formula & space group & theory & result \\
\hline
Al1 Ge1 O6 Pa1 & No. 163 & r²SCAN & hole mass (in the ab plane) 2.1 m_e; hole mass (along c) 1.7 m_e \\
Mg2 Nb2 O8 V1 & No. 15 & r²SCAN+U & hole mass (along b) 4.9 m_e; hole mass (along c) 27 m_e \\
As2 F12 Pd1 & No. 2 & r²SCAN+rVV10 & hole mass (at 8° from [1−10]) 14 m_e \\
As1 Cl6 Na1 Rb2 & No. 87 & r²SCAN+rVV10 & hole mass (in the ab plane) 5.4 m_e; hole mass (along c) 1.7 m_e \\
As2 Ba6 P1 Sb1 & No. 14 & r²SCAN+rVV10 & hole mass (along b) 2.0 m_e; hole mass (along a) 2.2 m_e; hole mass (normal to the ab plane) 7.7 m_e \\
C9H24Cl2N2O & No. 2 & r²SCAN+rVV10 & hole mass (at 18° from a) 7.5 m_e; hole mass (at 19° from the normal to the ac plane) 15 m_e \\
Na2PbTeSe & Cmcm & r²SCAN+rVV10 & hole mass (along c) 0.13 m_e; hole mass (along a) 0.19 m_e \\
Cs2 Dy1 Er1 Se4 & No. 164 & r²SCAN+rVV10 & hole mass (in the ab plane) 0.60 m_e \\
Ca3 Cd1 Se4 & No. 123 & r²SCAN+rVV10 & hole mass (in the ab plane) 0.34 m_e \\
Ag1 F11 Pd2 & No. 72 & r²SCAN+rVV10 & hole mass (along a) 8.3 m_e; hole mass (along b) 9.7 m_e; hole mass (along c) 17 m_e \\
NaMg2V3O10 & P-1 & r²SCAN & hole mass (along a) 4.3 m_e; hole mass (at 12° from b) 13 m_e \\
Ba2OS & Cmc21 & r²SCAN+rVV10 & hole mass (along c) 1.9 m_e; hole mass (along a) 5.8 m_e; hole mass (along b) 26 m_e \\
B2 Ca2 Co1 O6 & No. 12 & r²SCAN+U & hole mass (at 2° from a) 6.5 m_e; hole mass (along b) 9.4 m_e; hole mass (at 2° from the normal to the ab plane) 29 m_e \\
Cu1 Ga2 O12 Se4 & No. 14 & r²SCAN+rVV10 & hole mass (along c) 22 m_e \\
Be1 Hg1 S2 & No. 31 & r²SCAN & hole mass (along a) 0.37 m_e; hole mass (along c) 2.3 m_e; hole mass (along b) 5.9 m_e \\
Ca1 O3 Pd1 & No. 62 & r²SCAN & hole mass (along a) 1.6 m_e; hole mass (along c) 2.5 m_e; hole mass (along b) 6.5 m_e \\
Cl5 Co1 Hg1 K1 & No. 15 & r²SCAN+U+rVV10 & hole mass (at 7° from a) 1.2 m_e; hole mass (at 7° from the normal to the ab plane) 3.2 m_e \\
Ca2 K1 N4 Tc1 & No. 31 & r²SCAN & hole mass (along c) 7.2 m_e; hole mass (along a) 8.3 m_e; hole mass (along b) 13 m_e \\
C7H9N2NaO6 & No. 2 & r²SCAN+rVV10 & hole mass (along a) 1.7 m_e \\
Er2B2O5Cl2 & Pbam & r²SCAN & hole mass (along b) 9.0 m_e; hole mass (along c) 26 m_e \\
Fe1 O8 S2 & No. 12 & r²SCAN+U+rVV10 & hole mass (at 2° from the normal to the ab plane) 4.5 m_e; hole mass (at 2° from a) 32 m_e \\
Ag2 Cl6 Pu1 & No. 14 & r²SCAN+rVV10 & hole mass (at 7° from a) 2.0 m_e; hole mass (at 7° from the normal to the ab plane) 6.2 m_e; hole mass (along b) 6.7 m_e \\
Cd2PaNpO8 & Cmmm & r²SCAN & hole mass (along a) 0.77 m_e; hole mass (along c) 6.6 m_e; hole mass (along b) 46 m_e \\
Ca2 Mo1 O6 Zr1 & No. 2 & r²SCAN+U & hole mass (normal to the ab plane) 2.8 m_e; hole mass (at 4° from [1−10]) 8.3 m_e; hole mass (at 4° from [110]) 36 m_e \\